Computed values

## Sb dopant at the coincident-lattice interphase boundary between Cu(111) and body-centred cubic Ta(110), one solute atom per 0.78 nm², matched at 14:10 surface cells, rotated by 10.2°, Ta strained by 3.1% and -2.7%
r2SCAN results
remark: not checked against measurements; an idealized interface, with no sites tried inside the Ta; the conductor would break within itself first
free-surface segregation energy from a substitutional site in bulk Cu (negative if bound) (solute on the Cu fracture surface): -1.92 eV